With HISS, we obtain for an O vacancy near the interface of monoclinic HfO2(001) on amorphous SiO2 (1.5 Å into the monoclinic HfO2 from interface 1) (remark: one site in one model; one charge is only metastable; the same calculation in HSE06 missed its lab check) a transition level above valence band of monoclinic HfO2 (-1/-2) of 6.81 eV.
With r2SCAN on r2SCAN+rVV10 geometries, we obtain for a free-standing HfO2 slab (parent phase: non-polar orthorhombic Pbcn, orientation: (111), cation layers: 5) (indexed on a 4.9 × 5.7 × 5.2 Å cell, with 2 × (O replaced by NH) on each face per 48 Å² cell) (remark: not checked against measurements; it may have no barrier to the lower form; only metastable) a surface energy (mean of both faces, relative to the crystal and free NH3 and H2O at 0 K) of 2.25 J/m2, an energy relative to the bulk monoclinic (P21/c) phase and free NH3 and H2O at 0 K of 767.3 meV per cation and an energy change from the bare film (per O replaced by NH, taking up NH3 and giving off H2O, negative if favorable) of 1.139 eV.
With scalar-relativistic CCSD(T), we obtain for an isolated neutral Ar–Ta atom pair (lowest electronic state found, head-on collision, by centre-of-mass energy) (remark: not checked against measurements) a distance of closest approach (at 300 eV) of 0.834 Å and a distance of closest approach (at 1000 eV) of 0.595 Å.
With transition-state theory on r2SCAN+rVV10, we obtain for a single adatom of Ru on W(110) with one quarter of its top-layer sites taken by Pd (remark: not checked against measurements; a lower route may have been missed; a lower site may have been missed; the added element's arrangement is assumed; the prefactor is assumed, and may be tenfold off) a rate per path of exchange with a surface atom (25 °C) of 3.7e-14 s⁻¹, a rate per path of exchange with a surface atom (100 °C) of 5.7e-09 s⁻¹, a rate per path of exchange with a surface atom (250 °C) of 0.0046 s⁻¹ and a rate per path of exchange with a surface atom (400 °C) of 8.6 s⁻¹.
With r2SCAN+rVV10//rev-vdW-DF2, we obtain for SiCl2SiCl3 surface species on an WSi2(112) slab (tetragonal, Si-terminated) (remark: the same calculation in rev-vdW-DF2 missed its lab check; some starts fell apart, so it may be short-lived) a formation energy (against HCl(g), SiH4(g) and H2(g)) of -5.57 eV.
Calculations on the gas-phase DEA channel Ti(OH)4 + e⁻ → Ti(OH)3⁻ + OH with ωB97M-V//ωB97X-D3(BJ) (remark: not checked against measurements) yield a thermochemical threshold energy at 0 K of 4.17 eV.
With r²SCAN, we obtain for yttrium-doped wurtzite Al0.67Sc0.33N (4.17% of cation sites) (stress-free, one quasi-random Al30Sc16Y2N48 cell, uniform polarization reversal through the layered hexagonal structure) (remark: the same calculation in r2SCAN+rVV10 missed its lab check; real films switch at far lower fields) an intrinsic coercive field from the path's steepest slope (forward) of 13.4 MV/cm and an intrinsic coercive field from the path's steepest slope (backward) of 14.1 MV/cm.
Calculations on an O atom (neighbours Ga at 1.82 Å (which has 4 O), In at 2.08 Å (5 O), In at 2.18 Å (5 O)) in reduced-density amorphous InGaZnO4 (ρ = 4.75 g cm⁻³) (defect-free, quenched sample 1, 1 eV broadening, energy scale calibrated to ZnO's measured peak) with r2SCAN with half a core hole (remark: such values missed their lab check; a learned potential made the glass) yield an onset of the O K-edge absorption (where the cross-section reaches 0.25 Mb) of 531.45 eV, a centroid of the O K-edge absorption (over 528 to 548 eV) of 538.84 eV, a peak energy of the O K-edge absorption (1st of 3 peaks) of 534.9 eV, a peak energy of the O K-edge absorption (2nd of 3 peaks) of 538.6 eV and a peak energy of the O K-edge absorption (3rd of 3 peaks) of 542.5 eV.
Calculations on single Hf atom on freestanding h-BN monolayer with a 21.8° tilt grain boundary of pentagon-heptagon (5-7) pairs containing B-B bonds with r2SCAN+rVV10 (remark: this method missed its lab check) yield a binding energy (at its deepest site, against the free atom, positive if bound) of 1.85 eV, an energy relative to bulk Hf (at its deepest site) of 4.84 eV and an energy relative to an adatom on the pristine sheet (at its deepest site) of -0.99 eV.
Calculations on gaseous Rh(allyl)(CO)3⁺ (doublet, cation of: (allyl)tricarbonylrhodium) with ωB97X-D3(BJ) yield a shortest Rh-C distance (center to ligand) of 2.008 Å, a longest Rh-C distance (center to ligand) of 2.213 Å, a smallest C-Rh-C angle of 95 degrees, a largest C-Rh-C angle of 100 degrees, a smallest C-Rh-allyl angle of 100 degrees and a largest C-Rh-allyl angle of 128 degrees.
Calculations on isolated Fe atom on a suspended pristine 1T-PtSe2 monolayer with HSE06+rVV10 on r2SCAN+rVV10 geometries (remark: not checked against measurements; may not be converged) yield a barrier to pass through the sheet from its deepest site of 0.81 eV.
Calculations on the reaction MoCl5 → MoCl4* + Cl* at a full inhibitor layer of (dimethylamino)trimethylsilane (bound by SiMe3(NMe2) + H* → SiC3H9* + C2H7N; 3.4 per nm²) on amorphous TiO2 with 4.1 OH/nm² (1.46 nm² cell) with rev-vdW-DF2//r2SCAN+rVV10 (remark: not checked against measurements; one patch of a glass that a learned potential made) yield a reaction energy (from the separated reactants to the adsorbed products) of -0.35 eV.
Calculations on the gas-phase dissociation dmamp⁻ → (CH3)2NCH2C(CH3)2 + O⁻ (parent molecule: 1-dimethylamino-2-methyl-2-propoxyl radical) with ωB97M-V//ωB97X-D3(BJ) (remark: not checked against measurements) yield a dissociation energy at 0 K of 4.43 eV.
With HSE, we obtain for N vacancy close to the Si(001)/Si3N4 interface (2.3 Å into the amorphous Si3N4 from interface 2, at a site bonded to 3 Si) (remark: one site in one model) a net spin moment (charge state 0) of 1 μB, a shortest distance across the vacancy, Si-Si (charge state 0) of 2.49 Å and a largest Hirshfeld spin of one atom, on Si (charge state 0) of 0.21 μB.
Calculations on gaseous C24H54O3Si3 (SMILES CC(C)(C)[Si]1(C(C)(C)C)O[Si](C(C)(C)C)(C(C)(C)C)O[Si](C(C)(C)C)(C(C)(C)C)O1) (from the crystal with space group R-3c, 2 formula units per primitive cell) with rev-vdW-DF2 yield a dipole moment of 0.01 D, a mean Si-O bond length of 1.673 Å and a mean Si-C bond length of 1.924 Å.
With r2SCAN-D4//ωB97X-D3(BJ), we obtain for the gas-phase ion-pair formation e⁻ + GeH2(py) → GeH2⁻ + pyridine⁺ + e⁻ (py: pyridine) (remark: not checked against measurements) a thermochemical threshold energy at 0 K of 8.70 eV.
Calculations on Ta(CH3)Br4* dissociation to TaBr4* + CH3* on Al3Ta(110)-Al with harmonic transition-state theory on r2SCAN+rVV10//rev-vdW-DF2 (remark: the same calculation in rev-vdW-DF2 missed its lab check on barriers) yield a log10 of the forward rate constant in s⁻¹ (200 °C) of 6.7, a log10 of the forward rate constant in s⁻¹ (300 °C) of 7.7, a log10 of the forward rate constant in s⁻¹ (400 °C) of 8.4 and a log10 of the backward rate constant in s⁻¹ (300 °C, per site at unit coverages) of 0.3.
With RPBE, we obtain for LiNi2Si (Fm-3m, no. 225) (remark: not checked against measurements) a product ρλ of resistivity and mean free path (constant mean free path) of 6.54 ×10⁻¹⁶ Ω m².
With HSE06 + Boltzmann transport with a constant mean free path, we obtain for BaIr2In9 (P6/mmm, no. 191) (r2SCAN structure) (remark: the same calculation in r2SCAN missed its lab check) an ordinary weak-field Hall coefficient at 295 K (negative if electron-like) (field along a) of 14.4 ×10⁻¹⁰ m³/C, an ordinary weak-field Hall coefficient at 295 K (negative if electron-like) (field along c) of 5.80 ×10⁻¹⁰ m³/C and an ordinary weak-field Hall coefficient at 295 K (negative if electron-like) (averaged over directions) of 11.6 ×10⁻¹⁰ m³/C.
With rev-vdW-DF2//r2SCAN+rVV10, we obtain for the reaction BH3(g) → BH2* + H* (dissociative adsorption; BH2 goes to the As atom and H to the Si atom) at the two atoms of one dimer (bare Si and bare As) on clean Si(001)-(2×1) (2.36 nm² cell) (remark: not checked against measurements; other bonds change too) a reaction energy (from the separated reactants to the product) of -1.59 eV.
Calculations on the gas-phase DEA channel C2F5COF + e⁻ → C2F5⁻ + FCO (parent molecule: pentafluoropropionyl fluoride) with PBE0-D3(BJ)//ωB97X-D3(BJ) (remark: not checked against measurements) yield a thermochemical threshold energy at 0 K of 1.91 eV.
With PBEsol on r2SCAN+rVV10 geometries, we obtain for an m-Hf0.5Zr0.5O2 (111) slab in vacuum (P21/c, 4 cation layers) (Hf and Zr in alternate planes, bare) (remark: not checked against measurements) a surface energy (mean of both faces) of 1.34 J/m2, an energy relative to the bulk monoclinic (P21/c) phase of 513.7 meV per cation and a magnitude of the difference between its faces' vacuum levels of 0.00 eV.
With r2SCAN+rVV10, we obtain for one Zn atom on free-standing pristine monolayer 1H-MoTe2 (at the transition state for passing through) a deformation energy of the sheet of 2.27 eV.
With HSE06 on r2SCAN+rVV10 geometries, we obtain for polar orthorhombic (Pca2_1) Hf0.5Zr0.5O2, V on 12.5% of cation sites, compensating cation vacancies on 3.12% of cation sites (stress-free, one quasi-random Zr14Hf13V4O64 cell, uniform polarization reversal with oxygen crossing the cation planes, through Pbcm) a theoretical band gap (at the transition state) of 2.97 eV.